Formula	Space group	System	Functional	Remark	Result	lab value
hcp Ru (11-22)[1-100] symmetric tilt grain boundary containing B	-	most stable interstitial site, one solute atom per 0.95 nm²	r²SCAN	this method missed its lab check	segregation energy relative to an interstitial site in bulk Ru (negative = favorable segregation) -1.52 eV	-
second transition state in the aqueous cleavage of the B-O bond of B(OH)2-OSi(OH)3 (a cluster model of borosilicate glass) by water (helped by H2SO4)	-	3 further explicit waters, etchant at 1 mol/L, its parts already together, associative path; at this point: 2 H transfers	ωB97M-V/SMD//B3LYP-D4	-	Wiberg bond index of the B–O bond to the leaving group 0.60; intrinsic atomic orbital partial charge on the central boron atom 0.90 e; IAO charge q(O) of the leaving atom -0.81 e	-
KAu4In6	#187	r2SCAN structure	r2SCAN + Boltzmann transport with a constant mean free path	this method missed its lab check	ordinary low-field Hall coefficient R_H for B ∥ a at 295 K (negative for electrons) 1.70 ×10⁻¹⁰ m³/C; ordinary Hall resistivity per unit field ρ_H/B at 295 K for weak B along c (negative for electron-like conduction) 8.20 ×10⁻¹⁰ m³/C; ordinary R_H at 295 K (low-field limit, directional average, negative if electron-like) 3.86 ×10⁻¹⁰ m³/C	-
gaseous AlMe2(NEtMe)	-	name: (ethylmethylamido)dimethylaluminium	r2SCAN-D4//ωB97X-D3(BJ)	not checked against measurements; the ion is at best metastable	adiabatic electron affinity E_ea -0.05 eV; E(neutral) − E(anion) at the anion's equilibrium geometry 0.56 eV	-
a-Al2O3 (7.2 OH/nm²)	-	SiH3Cl adsorbed, 1.11 nm² cell	transition-state theory on HSE06-D3(BJ)//r2SCAN+rVV10	not checked against measurements; includes a surface proton's move; one patch of a glass that a learned potential made; the slab has a lower form	Arrhenius E_des for intact molecular desorption at 250 °C 1.02 eV; log10 of the first-order rate constant for molecular desorption in s⁻¹ at 150 °C 4.8; log10 of the first-order rate constant for molecular desorption in s⁻¹ at 250 °C 7.2; log10 of the first-order rate constant for molecular desorption in s⁻¹ at 350 °C 8.7; log10 of the first-order rate constant for molecular desorption in s⁻¹ at 450 °C 9.8	-
F atom loss from gaseous MoF4Cl2 to form MoF3Cl2	-	-	ωB97M-V//ωB97X-D3(BJ)	not checked against measurements	bond strength (BDE, 0 K) 3.00 eV	-
Dy2O3	Ia-3	B on O's site, with chemical potentials relative to the elements of 0 eV for B and 0 eV for O	r2SCAN with HSE06 band edges	the guest's 4f shell is frozen; not checked against measurements	formation energy (charge +3, Fermi level at VBM) -2.45 eV; formation energy (charge +2, Fermi level at VBM) 1.05 eV; formation energy (charge +1, Fermi level at VBM) 5.22 eV; formation energy (charge 0, Fermi level at VBM) 9.27 eV; formation energy (charge -1, Fermi level at VBM) 13.68 eV; formation energy (charge -2, Fermi level at VBM) 18.91 eV	-
zinc blende Zn0.67Mg0.33O doped with Y on 4.17% of cation sites, charge-compensated by cation vacancies on 2.08% of cation sites	-	stress-free, one quasi-random Zn29Mg16Y2O48 cell	r2SCAN+rVV10	-	mean net Bader charge of Zn 1.26 e; mean net Bader charge of Mg 1.73 e; mean net Bader charge of Y 2.17 e; mean net Bader charge of O -1.43 e	-
a-InGaZnO4 cooled at a rate of 3 × 10¹² K/s	-	metal with a share of the trapped electrons at an O vacancy (charge 0)	LAK on r2SCAN geometries	such values missed their lab check; a learned potential made the glass	absolute ⁷¹Ga C_Q (mean of 19 sites where that metal is Ga) 22.8 MHz; smallest absolute ⁷¹Ga NQCC (C_Q) across 19 sites where that atom is Ga 11.5 MHz; maximum absolute ⁷¹Ga quadrupolar coupling constant C_Q among 19 sites where that atom is Ga 49.2 MHz; 1σ variability of the ⁷¹Ga QCC magnitude (C_Q) among 19 Ga sites 8.9 MHz	-
fcc Ir(100) under a thin melt-quenched Al2O3 layer	-	layer of 51 atoms per nm², mean of 2 samples, 118 Å² surface cell	r2SCAN + Boltzmann transport	this method missed its lab check; a learned potential made the layer	1 - p (0 for a specular surface) 0.664; slope of film resistivity versus inverse thickness per surface, thick-film limit 4.92 μΩ cm nm	-
bixbyite indium(III) oxide	#206	Sn substituting for In, S6-symmetric In site, charge +1, no free-carrier scattering, 1e20 defects/cm³	r2SCAN + T-matrix and Boltzmann transport	this method missed its lab check on dopants that give free carriers	κ_lat at 300 K with the defects modeled as pure mass disorder 13.4 W m⁻¹ K⁻¹	-
Mo(110) (clean surface)	-	C atom (bonded to 3 C) of intact adsorbed Pt(MeCp)Me3, coverage 0.89 per nm²	r2SCAN+rVV10	partly dissociated, with a bond stretched by over 18%	minimum bond distance r_min(C–C) 1.40 Å; max. C-C bond distance 1.49 Å; z − z(top heavy atom of the adsorbate-free surface) 3.4 Å	-
anatase TiO2	I41/amd	Y on Ti's site, charge +1, spin 1, about D2d symmetry, nucleus: Ti with 6 O at 1.83 to 2.14 Å, 2.14 Å from the atom with the most spin, mean of 4 alike	HSE06	a lower, rearranged state exists	principal titanium-47 hyperfine parameter closest to zero 1.18 MHz; intermediate-magnitude principal value of the ⁴⁷Ti hyperfine tensor 1.41 MHz; ⁴⁷Ti hyperfine matrix eigenvalue with the largest absolute value 1.49 MHz; core spin-polarisation contribution to the ⁴⁷Ti Fermi contact term -0.47 MHz	-
AlN(10-10) with 1 ML NH2 atop surface Al and 1 ML H atop surface N (one per site)	-	band of the antisymmetric C-H stretch of CH3 bonded to N (mixed with the C-H stretch of CH3 bonded to N; the lower in wavenumber of 2 such; 5 modes per cell) at the reacting site after the step N-H* + Hf(NMe2)4 → N-Hf(NMe2)3* + HNMe2, 0.9 nm² cell	r2SCAN+rVV10	not checked against measurements; noisy force constants; the product may have lower forms	I_IR per cell (E ⊥ surface) 62 km/mol	-
Ca2Pd2Ag	Immm	r2SCAN structure, axes a < b < c	r²SCAN	-	average carrier speed at the Fermi level 8.12 ×10⁵ m/s	-
gas-phase reaction Sb(OEt)3 + HF → SbF(OEt)2 + EtOH	-	-	ωB97M-V//PBE0-D3(BJ)	not checked against measurements	reaction enthalpy at 298 K -39.1 kJ/mol; reaction Gibbs free energy at 298 K and 1 bar -48 kJ/mol; reaction Gibbs free energy at 500 K and 1 bar -56 kJ/mol; reaction Gibbs free energy at 700 K and 1 bar -64 kJ/mol	-
gas-phase dissociative electron attachment e⁻ + Zr(CH2Ph)Cl3 → ZrCl3⁻ + CH2Ph	-	-	r2SCAN-D4//ωB97X-D3(BJ)	not checked against measurements; a ground state's spin is unsure	thermodynamic energy threshold E_thr at 0 K 1.25 eV	-
gaseous GeMe(NH2)3	-	name: triamino(methyl)germane	r2SCAN-D4//ωB97X-D3(BJ)	not checked against measurements	vertical IP 8.44 eV; adiabatic ionization energy 7.99 eV	-
CaNi2Si	#194	-	r²SCAN	not checked against measurements	a-axis Drude plasma energy squared 43.2 eV²; c-axis Drude plasma energy squared 7.30 eV²	-
freestanding (110)-oriented tetragonal HfO2 (P42/nmc) thin film with a thickness of 5 cation layers	-	indexed on a 3.6 × 3.6 × 5.2 Å cell, bare, held to its symmetry	LDA on r2SCAN+rVV10 geometries	not checked against measurements	parent bulk phase energy with the monoclinic (P21/c) bulk set to zero 114.6 meV per cation	-
diamond-cubic Ge	Fd-3m	Ti on Ge's site, net spin 0 μB at charge 0 and 1 μB at charge -1	HSE06	-	(0/-1) defect level above the top of the valence band 0.37 eV; (0/-1) defect level below the bottom of the conduction band 0.42 eV	Ge (Fd-3m): defect level above the valence band = 0.028 eV (for Ti, single acceptor, 0/-, substitutional, corrected for Poole-Frenkel effect, DLTS)
clean Si-Co-Si trilayer-terminated CoSi2(111)	-	Cl atom (bonded to Ti; Cl-Ti 2.22 Å) of intact adsorbed TiCl4, coverage 0.91 per nm²	r2SCAN ΔSCF on r2SCAN+rVV10 geometries	not checked against measurements; at best metastable, as a reacted form is lower	Cl 2p3/2 binding energy shift relative to Cl bonded to Ti in gas-phase TiCl4 (work function of the adsorbate-free surface added) -2.59 eV; Cl 2p3/2 initial-state shift vs. Ti-bound Cl in TiCl4(g), adsorbate-free surface work function added -0.33 eV; final-state term of ΔBE(Cl 2p3/2) vs. Cl bonded to Ti in gas-phase TiCl4, after adding the work function Φ of the adsorbate-free surface -2.26 eV	-
the gas-phase reaction SiMe2(NMe2)2 + H2O → SiMe2(NMe2)(OH) + HNMe2	-	-	transition-state theory on ωB97M(2)//PBE0-D3(BJ)	not checked against measurements; the barrier from the reactants' complex may be much higher	log10 k_eff (s⁻¹) per molecule at 100 Pa co-reactant pressure and 200 °C -7.8; log10 k_eff (s⁻¹) per molecule at 100 Pa co-reactant pressure and 300 °C -6.1; log10 k_eff (s⁻¹) per molecule at 100 Pa co-reactant pressure and 400 °C -4.9	-
Si(OH)2F-OH dissolved in water	-	before any attack on the bond shown by the dash	B3LYP-D4/C-PCM	-	length of the Si–O bond to the leaving group 1.617 Å	-